Q: What does HSE06 give for H at an interstitial site adjacent to H at an interstitial site (Hᵢ–Hᵢ) in α-quartz SiO₂ (P3₂21) (charge -1, spin 1/2, about C2 symmetry, nucleus: O with 2 Si at 1.60 to 1.61 Å, 2.4 Å from the atom with the most spin, mean of 2 alike) (remark: this charge is never the stable one)?
A: The smallest-magnitude principal value of the ¹⁷O hyperfine tensor is -9.02 MHz, the intermediate-magnitude principal value of the ¹⁷O hyperfine tensor is -9.06 MHz, the largest-magnitude principal value of the ¹⁷O hyperfine tensor is -13.4 MHz and the core-polarization contribution to the ¹⁷O isotropic hyperfine coupling constant is 0.77 MHz.

Q: What does HSE06 give for N at an interstitial site adjacent to N at an interstitial site (Nᵢ–Nᵢ) in monoclinic HfO₂ (P2₁/c) (charge +1, spin 1/2, about C1 symmetry, nucleus: O with 1 N at 1.44 Å and 3 Hf at 2.13 to 2.33 Å, 2.17 Å from the atom with the most spin) (remark: this charge is never the stable one)?
A: The smallest-magnitude principal value of the ¹⁷O hyperfine tensor is 5.77 MHz, the intermediate-magnitude principal value of the ¹⁷O hyperfine tensor is 10.1 MHz, the largest-magnitude principal value of the ¹⁷O hyperfine tensor is -51.5 MHz and the core-polarization contribution to the ¹⁷O isotropic hyperfine coupling constant is 14.5 MHz.